Computed values

perovskite BaTiO3 with 1 Ca for Ti and 1 O vacancy in 8 formula units, lowest arrangement found, stress-free, space group Pm, pseudocubic axes a ≤ b ≤ c; DFT-LDA (remark: not checked against measurements; functionals give different space groups; includes local shifts around the defects); polar displacement parallel to b averaged over titanium sites 0.146 Å